DFT results

Calculations on the band of the Si-O stretch of OH bonded to Si (mixed with the bend of OH bonded to Si; motion of the slab's own bonds; the higher in wavenumber of 2 such; 2 modes per cell) at the reacting site after the step Hf-O-H* + SiMe3(NMe2) → Hf-O-SiMe3* + HNMe2 (earlier: HfCl4 binds at O-H and loses Cl as HCl, then H2O replaces the grafted group's Cl with OH, releasing HCl (three times)) on (101) surface of α-cristobalite SiO2 with 4.9 Q³ silanols/nm² (slab model with a cell area of 1.6 nm²) with rev-vdW-DF2 (remark: such values missed their lab check in r2SCAN+rVV10; another conformer than in r2SCAN+rVV10; the product may have lower forms) yield a harmonic freq. (intensity-weighted avg.) of 939 1/cm.